DFT results

Crystal  Symmetry  Theory  Remark  Energy difference ΔE relative to the diamond-type (A4) structure [meV atom⁻¹]
open-framework silicon (Si24)  Cmcm, No. 63  DFT-r2SCAN  doubtful: it includes the strain energy of another functional's geometry  110.7